Computed values

Compound & Space group & System & Theory & Remark & Result \\
\hline
CaCuO2 & P4/mmm & +2% uniaxial strain along [100] & r2SCAN & - & electronic DOS in a window of about ±0.2 eV centered on the Fermi energy 0.176 states/eV per atom; average Fermi velocity 6.722 10⁵ m/s; energy relative to the unstrained structure 3.393 meV/atom; tension-positive uniaxial stress 4.560 GPa \\
BaSrAuAg & F$\bar{4}$3m & - & LDA & - & electronic DOS in a window of about ±0.2 eV centered on the Fermi energy 0.686 states/eV per atom; average Fermi velocity 5.285 10⁵ m/s \\
Nb$_2$CSi & Imm2 & - & HSE03 & doubtful: the cells may differ in a second way, such as a distortion that only some of them made, so their differences needn't come from the stated change & electronic DOS in a window of about ±0.2 eV centered on the Fermi energy 0.180 states/eV per atom; average Fermi velocity 3.109 10⁵ m/s \\
Ta$_3$V$_2$CN$_4$ & P3m1 & - & LDA & - & electronic DOS in a window of about ±0.2 eV centered on the Fermi energy 0.350 states/eV per atom \\
SnHg$_3$Se$_2$Te$_2$ & Fmm2 & on the lattice of SnPb3Se2Te2 & LDA & - & electronic DOS in a window of about ±0.2 eV centered on the Fermi energy 0.341 states/eV per atom \\
BaSr$_3$Co$_2$Pd$_2$N$_2$ & Fmmm & +1% biaxial strain in the (010) plane, other dimensions held & SCAN+rVV10 & - & electronic DOS in a window of about ±0.2 eV centered on the Fermi energy 0.398 states/eV per atom \\
1T-PdSe$_2$ & - & -1% uniaxial strain along [0001] & LDA & - & electronic DOS in a window of about ±0.2 eV centered on the Fermi energy 0.409 states/eV per atom; average Fermi velocity 5.891 10⁵ m/s; energy relative to the unstrained structure 0.394 meV/atom; tension-positive uniaxial stress -0.685 GPa \\
VTa & P4/nmm & - & PBEsol & - & electronic DOS in a window of about ±0.2 eV centered on the Fermi energy 1.526 states/eV per atom; average Fermi velocity 4.002 10⁵ m/s; directionally averaged bare plasma frequency 7.316 eV; basal-plane Drude plasma energy ħω_p 7.392 eV; intraband plasma energy for polarisation parallel to the c axis 7.163 eV; mean ρ$_0$ × λ over crystal directions 4.444 10⁻¹⁶ Ω m² \\
Mo$_2$PtRh & I4/mmm & - & LDA & - & electronic DOS in a window of about ±0.2 eV centered on the Fermi energy 0.727 states/eV per atom; average Fermi velocity 5.048 10⁵ m/s \\
BaRu2O6 & P-31m & - & BLYP & - & electronic DOS in a window of about ±0.2 eV centered on the Fermi energy 0.589 states/eV per atom \\
VGaFe$_2$ & P4/mmm & - & LDA & - & electronic DOS in a window of about ±0.2 eV centered on the Fermi energy 0.288 states/eV per atom; average Fermi velocity 2.230 10⁵ m/s \\
TiSnS3Se & Pm & - & LDA & - & electronic DOS in a window of about ±0.2 eV centered on the Fermi energy 0.296 states/eV per atom \\